Computed values

WMoS3Te [P3m1], -0.8% biaxial strain in the (0001) plane / PBE+D3(BJ) / strain perpendicular to the (0001) plane: 0.291 %
In$_{5}$PAs$_{2}$Sb$_{2}$ [No. 160], +3% equibiaxial strain in (0001) / DFT (PBE) / strain perpendicular to the (0001) plane: -1.654 %
Ga4TeSeS2 [P3m1], biaxially strained by +0.5% in the (0001) plane / rVV10 / strain perpendicular to the (0001) plane: -0.354 %
GaIn$_{3}$Te$_{2}$Se$_{2}$ [No. 156], +1% equibiaxial strain in (0001) / PBE+D3(BJ) / strain perpendicular to the (0001) plane: -0.798 %
In$_{5}$BN$_{4}$P$_{2}$ [No. 156], -1% equibiaxial strain in (0001) / DFT (PBEsol) / strain perpendicular to the (0001) plane: 0.524 %
21R-SiC, +1.6% equibiaxial strain in (0001) / DFT (PBEsol) / strain perpendicular to the (0001) plane: -0.326 %
Au4Zn [R-3m], -2.4% biaxial strain in the (0001) plane / DFT (PBE) / strain perpendicular to the (0001) plane: 2.667 %
MnCr$_{3}$Si$_{4}$ [No. 146], -0.8% equibiaxial strain in (0001) / DFT-LDA / strain perpendicular to the (0001) plane: 0.562 %
GaAlAs2 [P3m1], +1.2% biaxial strain in the (0001) plane / r2SCAN meta-GGA / strain perpendicular to the (0001) plane: -0.444 %
ZnMgSe$_{2}$ [No. 186], +3.6% equibiaxial strain in (0001) / DFT-LDA / strain perpendicular to the (0001) plane: -2.831 %
In2GaAlO6 [P-6m2], -0.5% biaxial strain in the (0001) plane / DFT (PBE) / strain perpendicular to the (0001) plane: 0.446 %
Mo$_{3}$WN$_{4}$ [No. 187], +1.5% equibiaxial strain in (0001) / DFT (PBE) / strain perpendicular to the (0001) plane: -0.814 %